BOC(CH₃)(CHC(CH₃)(O)) on the (0001) surface of cobalt was studied in rev-vdW-DF2 (remark: some starts fell apart, so it may be short-lived), where its shortest bond from adsorbate B to surface Co equals 1.96 Å, its shortest bond from adsorbate C to surface Co equals 2.02 Å, its shortest bond from adsorbate O to surface Co equals 1.97 Å, its B-O bond length within the adsorbate equals 1.36 Å, its longest O-C bond length within the adsorbate equals 1.44 Å and its longest C-C bond length within the adsorbate equals 1.51 Å.